First-principles data

When the etch step CF4(g) → CF2 (on 1 N) + 2 F (each on 1 Al), with the surface's Al-N formed, and Al-N parted (CF4 breaking its C-F bond) on adsorbate-free AlN(10-10) (0.93 nm² cell) is calculated with r2SCAN+rVV10 (remark: crowded by its periodic images), the scissile F–C bond length in the transition structure is 2.11 Å.